DFT results

DFT (LDA) predicts that a free-standing 2D crystal of Pt₃Se₄Te₂ (P3m1, No. 156) (1 ML) has a formation energy from the elements of -0.26 eV atom⁻¹. DFT (LDA) gives Nb₃Au (Pm3̄n, No. 223) a formation energy from the elements of -0.13 eV atom⁻¹.